{"formula": "trigonal Si2GeSn", "sg": "P-3m1", "case": "Bi_Ge center, 1 in 8", "xc": "r2SCAN meta-GGA", "substitutional energy [eV]": 1.2}
{"formula": "Nb2Mn3Pt", "sg": "P63/mmc", "case": "Pd substituting for Pt, 1 in 6", "xc": "r2SCAN meta-GGA", "substitutional energy [eV]": 1.1}
{"formula": "mitrofanovite Pt3Te4", "case": "Zr_Pt center (next to 3 Pt and 3 Te), 1 in 12", "xc": "vdW-DF2", "substitutional energy [eV]": -1.2}
{"formula": "orthorhombic ScTeS", "sg": "Cmcm", "case": "Cl_Te center, 1 in 12", "xc": "optB88-vdW", "remark": "doubtful: it includes the strain energy of another functional's geometry", "substitutional energy [eV]": -1.9}
{"formula": "tetragonal Ga3Co2V", "sg": "P4/mmm", "case": "Si_Ga center (13-fold site), 1 in 12", "xc": "DFT (PBEsol)", "substitutional energy [eV]": -0.5}
{"formula": "rhombohedral Zn4RbP3", "sg": "R-3m", "case": "Sb_P center (4-fold site), 1 in 12", "xc": "r2SCAN meta-GGA", "substitutional energy [eV]": 1.0}
{"formula": "rocksalt InTe", "case": "Hf_In center, 1 in 16", "xc": "DFT (PBEsol)", "substitutional energy [eV]": -0.6}
{"formula": "tetragonal SnAg6Sb", "sg": "P4/mmm", "case": "Ga_Sn center, 1 in 4", "xc": "HSE06 hybrid DFT", "remark": "doubtful", "substitutional energy [eV]": 0.1}
{"formula": "ordered K1.5Na1.5Bi", "sg": "P3m1, #156", "case": "K-site Rb (next to 4 Bi, 1 K and 6 Na), 1-in-12 replacement", "xc": "DFT (PBEsol)", "substitutional energy [eV]": 0.1}
{"formula": "orthorhombic SrGe2", "sg": "Pnma", "case": "La_Sr center (9-fold site), 1 in 8", "xc": "r2SCAN meta-GGA", "remark": "doubtful", "substitutional energy [eV]": -0.1}
{"formula": "Ni3V2O8", "sg": "Cmce", "case": "Ru substituting for V, 1 in 4", "xc": "HSE06 hybrid DFT", "substitutional energy [eV]": 6.9}
{"formula": "triclinic PtSi3As2", "sg": "P1", "case": "Ge_Si center (site 1 of 6), 1 in 18", "xc": "r²SCAN+SOC", "remark": "doubtful: it includes the strain energy of another functional's geometry", "substitutional energy [eV]": 0.2}
{"formula": "orthorhombic CdSiN2", "sg": "Pna21", "case": "C_N center (site 2 of 2), 1 in 16", "xc": "r²SCAN+rVV10", "substitutional energy [eV]": 3.6}
{"formula": "monoclinic FeRu2HfC", "sg": "P2/m", "case": "Zr_Hf center, 1 in 6", "xc": "HSE06 hybrid DFT", "substitutional energy [eV]": 0.1}
{"formula": "Ta5Al3", "sg": "Fmmm", "case": "Hf substituting for Ta (14-fold site), 1 in 20", "xc": "r2SCAN meta-GGA", "substitutional energy [eV]": 0.2}
{"formula": "trigonal Zn4CdMg3S8", "sg": "P3m1", "case": "Bi_Mg center (site 1 of 3), 1 in 9", "xc": "PET-OMat-S (machine-learned potential)", "substitutional energy [eV]": 3.8}
{"formula": "hexagonal W2Hf", "sg": "P63/mmc", "case": "Re_W center (6-fold site), 1 in 24", "xc": "PET-OMat-S (machine-learned potential)", "substitutional energy [eV]": -0.6}
{"formula": "RuAl2", "sg": "I4/mmm", "case": "As substituting for Al, 1 in 18", "xc": "DFT (PBEsol)", "remark": "doubtful", "substitutional energy [eV]": 1.2}
{"formula": "Ca2ScAgTe4", "sg": "P2/m", "case": "Na substituting for Ca (site 2 of 2), 1 in 8", "xc": "SCAN+rVV10", "remark": "doubtful: it includes the strain energy of another functional's geometry", "substitutional energy [eV]": 2.0}
{"formula": "monoclinic GaIn2P2As", "sg": "Cm", "case": "Ge_P center (site 2 of 4), 1 in 12", "xc": "DFT (PBEsol)", "substitutional energy [eV]": 1.4}
{"formula": "hexagonal VNb3Ta2N6", "sg": "P-6m2", "case": "W_Nb center (site 2 of 2), 1 in 12", "xc": "HSE06 hybrid DFT", "substitutional energy [eV]": 2.2}
{"formula": "rhombohedral Al3In5As8", "sg": "R3m", "case": "N_As center (site 3 of 8), 1 in 24", "xc": "r2SCAN meta-GGA", "substitutional energy [eV]": 1.4}
{"formula": "MnAgIn2Se4", "sg": "I-42m", "case": "P substituting for Se, 1 in 16", "xc": "MACE-MPA-0 (machine-learned potential)", "substitutional energy [eV]": 0.4}
{"formula": "ilmenite SnCdO3", "case": "Sc_Sn center, 1 in 8", "xc": "BLYP", "remark": "doubtful: it includes the strain energy of another functional's geometry", "substitutional energy [eV]": -4.0}
{"formula": "tetragonal NiVLaP2", "sg": "I-4m2", "case": "Ca_La center, 1 in 5", "xc": "r²SCAN+rVV10", "substitutional energy [eV]": 0.8}
{"formula": "orthorhombic CrAs2", "sg": "Pnn2", "case": "Ge_As center, 1 in 24", "xc": "HSE06 hybrid DFT", "remark": "doubtful: it includes the strain energy of another functional's geometry", "substitutional energy [eV]": 0.9}
{"formula": "chalcopyrite InCuSe2", "sg": "I-42d", "case": "Y_In center, 1 in 8", "xc": "PET-OMAD-S (machine-learned potential)", "substitutional energy [eV]": -2.3}
{"formula": "monoclinic In2Ti5", "sg": "C2/m", "case": "Tl_In center, 1 in 8", "xc": "DFT (PBEsol)", "substitutional energy [eV]": 0.5}
{"formula": "hexagonal Co3La3Sb", "sg": "P63/m", "case": "Bi_Sb center, 1 in 4", "xc": "r²SCAN+rVV10", "remark": "doubtful: the cells may differ in a second way, such as a distortion that only some of them made, so their differences needn't come from the stated change", "substitutional energy [eV]": 0.2}
{"formula": "hexagonal FeSr3N3", "sg": "P63/m", "case": "Y_Sr center, 1 in 12", "xc": "HSE06 hybrid DFT", "remark": "doubtful: it includes the strain energy of another functional's geometry", "substitutional energy [eV]": -1.7}
{"formula": "cubic AlPt3", "sg": "Pm-3m", "case": "Pd_Pt center, 1 in 24", "xc": "HSE06 hybrid DFT", "substitutional energy [eV]": 0.2}
{"formula": "rhombohedral CaB2GeO6", "sg": "R-3", "case": "Pb_Ge center, 1 in 4", "xc": "r²SCAN+rVV10", "substitutional energy [eV]": 3.1}